Computed values

a fit to the RPA's screening (on r2SCAN's bands) gives thallium indium chloride (TlInCl2) in No. 225 an inverse screening length of 1.21 Å⁻¹. r2SCAN+U predicts that strontium manganese hafnium oxide (Sr2MnHfO6) in No. 87 has an average volume per atom of 12.3 A^3/atom. r2SCAN predicts that Ca2TlAsTe4 in No. 8 has an average volume per atom of 32.4 A^3/atom. r2SCAN gives barium protactinium oxide (BaPa2O6) in No. 123 a high-frequency dielectric constant ε∞ of 4.23, a lowest optical phonon frequency ω_opt(Γ) of 74 cm⁻¹ and a frequency of the highest optical mode at the Γ point (LO–TO splitting included) of 807 cm⁻¹.